Simulation summary

Within HSE06 hybrid DFT, monoclinic GeCu2O4 (C2/c, No. 15) (uniaxially strained by +2.4% along [100], zero transverse strain) is found to have a magnetic moment per atom of 0.00 μB per atom.